DFT results

* Ga7Al3 in C2/m, (110) surface, 7.7 Å film: r2SCAN average distance from each atom to its closest neighbor 2.681 Å, height difference between the highest and lowest nuclei in the film 7.240 Å, minimum interatomic distance 2.492 Å